Calculated properties

adlayer of Cp on Sc/Si-terminated ScSi(010) (axes c < a < b), in-plane cell area 1.6 nm² | r2SCAN+rVV10//rev-vdW-DF2 (remark: not checked against measurements; at best metastable in rev-vdW-DF2; a forced packing, past saturation) | average formation energy per adsorbate with respect to CH4 and H2 gases, 6.9 adsorbates/nm²: 6.90 eV
an extra Cu atom in organosilicate glass (SiCOH) with CH2 as a quarter of its bridges, charge +1, mean over cells | RPA on r2SCAN's orbitals (remark: not checked against measurements; the glass is a bond-switching model; from 1 of 3 cells) | change from r2SCAN in the barrier to migrate 10 Å from the lowest site: 0.12 eV
gas-phase dissociative ionization e⁻ + AlH3(py) → AlH3⁺ + pyridine + 2 e⁻, py: pyridine | CCSD(T)//ωB97X-D3(BJ) (remark: not checked against measurements) | thermodynamic energy threshold E_thr at 0 K: 11.74 eV
amorphous In-Ga-Zn-O (In:Ga:Zn = 4:2:3), In atom (bonded to 6 O; 2.71 Å from the defect) at interstitial H (charge +1; as a hydroxyl; nearest metals Zn at 2.4 Å, Zn at 2.5 Å, Ga at 2.6 Å, In at 2.7 Å and In at 2.8 Å) | LAK on r2SCAN geometries (remark: such values missed their lab check, which had only other elements; a learned potential made the glass) | ¹¹⁵In quadrupole coupling C_Q (eQV_zz/h): 238 MHz